1. ilmenite cadmium titanium oxide [R-3, no. 148]: SevenNet-l3i5 (machine-learned potential) relative total energy (Imma phase taken as zero) -46.16 meV/atom
2. ZrMoS4 [P-6m2, no. 187]: r2SCAN+D3(BJ) density 4.360 g/cm³, mean nearest-neighbour distance 2.488 Å, unit-cell parameter a 3.362 Å, lattice parameter c 12.28 Å, mean distance between the zirconium site and the 6 closest atoms 2.526 Å